Calculated properties

When InTaO3 (R3m) is calculated with r2SCANh, the formation energy is -2.29 eV/atom. We ran r2SCAN on IrPtSb3 (R-3) and found that its formation energy is -0.33 eV/atom.